compound & space group & functional & theoretical lowest direct bandgap [eV] \\
\hline
rhombohedral HgHf(BO3)2 & R-3 & hybrid DFT (HSE06) & 4.77 \\
orthorhombic Cs2Pd3S4 & Fmmm & hybrid DFT (HSE06) & 2.49 \\
orthorhombic silicon dichloride & Pnma & hybrid DFT (HSE06) & 2.93 \\
rhombohedral SrICl3 & R3m & hybrid DFT (HSE06) & 2.69 \\
RbY2AuTe4 & Cmcm & hybrid DFT (HSE06) & 1.55 \\
YGaTeO6 & P312 & hybrid DFT (HSE06) & 5.47 \\
triclinic Rb2Ga12Se13 & P1 & hybrid DFT (HSE06) & 2.63 \\
C3N4 & P-6m2 & hybrid DFT (HSE06) & 2.50 \\